compound; symmetry; case; theory; remark; result
C22H8S6; P-1; at 0.5 GPa; r2SCAN+D3(BJ); without LO-TO splitting; maximum zone-center phonon frequency (no LO-TO splitting) 3216 cm-1
monoclinic PtTaS₄; No. 10; external pressure of 1 GPa; optB88-vdW; -; atomic volume 19.6 Å³/atom